Simulation summary

| formula | case | functional | total net spin on iron atoms [electrons] | total net spin on gallium atoms [electrons] | total net spin on hydrogen atoms [electrons] | total net spin on nitrogen atoms [electrons] |
|---|---|---|---|---|---|---|
| GaN | H–Fe defect pair (H_{i}–Fe_{Ga}), q = 0, S = 2, approx. Cs point group | DFT-HSE06 | 3.58 | 0.07 | 0.01 | 0.34 |